Calculated properties

formula & system & theory & remark & defect level (+2/+1) above E$_{V}$ of a-InGaZnO$_{4}$ [eV] \\
\hline
O interstitial near the interface of noncrystalline SiO$_{2}$ on noncrystalline InGaZnO$_{4}$ (model 2) & 6.3 Å into the amorphous InGaZnO4 from interface 2, bonded to 1 Ga + 1 In + 1 Zn at charge +2, bonded to 1 Ga + 1 In + 1 Zn at charge -2 & TASK & one site in one model; one charge is only metastable; the glass itself may hold the carrier; the same calculation in HSE06 missed its lab check & -0.60 \\